Formula; Space group; Theory; Enthalpy of formation [eV/atom]
La2InGa2; P4/mbm; r2SCAN; -0.71
calcium nitride chloride (Ca2NCl); R-3m; r2SCAN; -1.83
BaFe3Hf4O12; Im-3; r2SCAN+U; -3.06
Fe4GaMoO8; Cm; r2SCAN+U; -1.76
LiCo2P2; I4/mmm; r2SCAN; -0.62
YICl; P21/m; r2SCAN+rVV10; -1.92
MnAu3; I4/mmm; PBE; -0.06
CsPS3; C2221; r2SCAN+rVV10; -0.83